Calculated properties

At the DFT-LDA level, AuInS<sub>2</sub> (space group Pmn2<sub>1</sub>) (remark: doubtful: it includes the strain energy of another functional's geometry) shows a formation energy of -0.29 eV per atom.